Calculated properties

Within r2SCAN meta-GGA, Na5VO5 (space group Pbcm) is found to have an average atomic basin volume of sodium from Bader analysis of 9.0 Å3, an average atomic basin volume of vanadium from Bader analysis of 7.7 Å3 and an average atomic basin volume of oxygen from Bader analysis of 19.5 Å3.
Within r2SCAN meta-GGA, ScZr2Ag (space group P4mm) is found to have an average atomic basin volume of scandium from Bader analysis of 14.0 Å3, an average atomic basin volume of zirconium from Bader analysis of 23.7 Å3 and an average atomic basin volume of silver from Bader analysis of 25.9 Å3.
BaSc(AsO4)2 (space group C2/m) was studied in r2SCAN meta-GGA, where its average atomic basin volume of barium from Bader analysis equals 24.7 Å3, its average atomic basin volume of scandium from Bader analysis equals 8.4 Å3, its average atomic basin volume of arsenic from Bader analysis equals 8.0 Å3 and its average atomic basin volume of oxygen from Bader analysis equals 17.1 Å3.
Within r2SCAN meta-GGA, Ta3ZnC2 (space group P63/mmc) is found to have an average atomic basin volume of tantalum from Bader analysis of 13.1 Å3, an average atomic basin volume of zinc from Bader analysis of 17.7 Å3 and an average atomic basin volume of carbon from Bader analysis of 11.2 Å3.